compound; system; method; remark; optical permittivity perpendicular to c; optical permittivity along c
B-substituted wurtzite GaN (25% cation-site substitution); stress-free, one quasi-random Ga36B12N48 cell; r2SCAN+rVV10; this method missed its lab check; 5.30; 5.54
Sc-substituted wurtzite GaN (16.7% cation-site substitution); (0001) film at +1% biaxial strain, one quasi-random Ga40Sc8N48 cell; GGA-PBEsol; the same calculation in r2SCAN+rVV10 missed its lab check; 6.12; 6.28
Sc-substituted wurtzite AlN (41.7% cation-site substitution); (0001) film at -2% biaxial strain, one quasi-random Al28Sc20N48 cell; GGA-PBEsol; the same calculation in r2SCAN+rVV10 missed its lab check; 5.56; 5.85
Ti,C-codoped wurtzite Al₀.₆₇Sc₀.₃₃N with 4.17% of the cation sites occupied by Ti and 4.17% of the anion sites by C; stress-free, one quasi-random Al30Sc16Ti2C2N46 cell; LDA; the same calculation in r2SCAN+rVV10 missed its lab check; 5.71; 6.06
(Be, Ge)-codoped w-AlN with Be on 4.17% and Ge on 4.17% of cation sites; stress-free, one quasi-random Al44Be2Ge2N48 cell; r2SCAN+rVV10; this method missed its lab check; 4.25; 4.45
(Mg, Mo)-codoped w-AlN with Mg on 6.25% and Mo on 2.08% of cation sites; stress-free, one quasi-random Al44Mg3MoN48 cell; GGA-PBEsol; the same calculation in r2SCAN+rVV10 missed its lab check; 4.82; 5.19
wurtzite polymorph of Al₀.₆₇Sc₀.₃₃N with As substituting for 2.08 of every 100 anions; stress-free, one quasi-random Al32Sc16N47As cell; r2SCAN+rVV10; this method missed its lab check; 5.10; 5.39
Yb-substituted wurtzite AlN (25% cation-site substitution); stress-free, one quasi-random Al36Yb12N48 cell; LDA; the same calculation in r2SCAN+rVV10 missed its lab check; 5.20; 5.38
wurtzite ZnO with Mg on 16.7% of the cation sites; (0001) film at +2% biaxial strain, one quasi-random Zn40Mg8O48 cell; r2SCAN+rVV10; this method missed its lab check; 4.01; 4.03
wurtzite AlN with Ca on 16.7% of the cation sites and Hf on 16.7% of the cation sites; (0001) film at -3% biaxial strain, one quasi-random Al32Ca8Hf8N48 cell; r2SCAN+rVV10; this method missed its lab check; 4.97; 5.13
(Na, Ga)-codoped w-ZnO with Na on 8.33% and Ga on 8.33% of cation sites; stress-free, one quasi-random Zn40Na4Ga4O48 cell; r²SCAN; the same calculation in r2SCAN+rVV10 missed its lab check; 4.18; 4.22
(Sr, Hf)-codoped w-AlN with Sr on 25% and Hf on 25% of cation sites; stress-free, one quasi-random Al24Sr12Hf12N48 cell; GGA-PBEsol; the same calculation in r2SCAN+rVV10 missed its lab check; 6.00; 6.14
In-substituted wurtzite Al₀.₆₇Sc₀.₃₃N (16.7% cation-site substitution); stress-free, one quasi-random Al24Sc16In8N48 cell; r²SCAN; the same calculation in r2SCAN+rVV10 missed its lab check; 5.29; 5.56
wurtzite Al0.67Sc0.33N with Lu on 12.5% of the cation sites; stress-free, one quasi-random Al26Sc16Lu6N48 cell; GGA-PBEsol; the same calculation in r2SCAN+rVV10 missed its lab check; 5.74; 6.10
wurtzite AlN with a B cation site fraction of 16.7% and every dopant column along c fully occupied; stress-free, Al40B8N48 cell; r2SCAN+rVV10; this method missed its lab check; 4.32; 4.49
(Be, Si)-codoped w-AlN with Be on 25% and Si on 25% of cation sites; stress-free, one quasi-random Al24Be12Si12N48 cell; HSE; the same calculation in r2SCAN+rVV10 missed its lab check; 4.24; 4.40
wurtzite AlN with Hf on 6.25% of the cation sites and compensating vacancies on 2.08% of the cation sites; (0001) film at +1% biaxial strain, one quasi-random Al44Hf3N48 cell; GGA-PBEsol; the same calculation in r2SCAN+rVV10 missed its lab check; 4.80; 5.03
wurtzite AlN with Sr on 4.17% of the cation sites and Sn on 4.17% of the cation sites; stress-free, one quasi-random Al44Sr2Sn2N48 cell; HSE; the same calculation in r2SCAN+rVV10 missed its lab check; 4.32; 4.48
Y-substituted wurtzite Al₀.₆₇Sc₀.₃₃N (16.7% cation-site substitution); stress-free, one quasi-random Al24Sc16Y8N48 cell; GGA-PBEsol; the same calculation in r2SCAN+rVV10 missed its lab check; 5.92; 6.20
ZnO in the wurtzite structure; (0001) film at -3% biaxial strain; LDA; the same calculation in r2SCAN+rVV10 missed its lab check; 5.05; 5.27
wurtzite Al0.75Sc0.25N with Mg on 8.33% of the cation sites and Si on 8.33% of the cation sites; stress-free, one quasi-random Al28Sc12Si4Mg4N48 cell; GGA-PBEsol; the same calculation in r2SCAN+rVV10 missed its lab check; 5.24; 5.53
wurtzite AlN with Lu on 8.33% of the cation sites; (0001) film at +1% biaxial strain, one quasi-random Al44Lu4N48 cell; LDA; the same calculation in r2SCAN+rVV10 missed its lab check; 4.73; 4.94
(Sr, Ti)-codoped w-GaN with Sr on 12.5% and Ti on 12.5% of cation sites; stress-free, one quasi-random Ga36Sr6Ti6N48 cell; r²SCAN; the same calculation in r2SCAN+rVV10 missed its lab check; 6.08; 6.25
Gd-substituted wurtzite GaN (16.7% cation-site substitution); (0001) film at +1% biaxial strain, one quasi-random Ga40Gd8N48 cell; r²SCAN; the same calculation in r2SCAN+rVV10 missed its lab check; 5.94; 5.98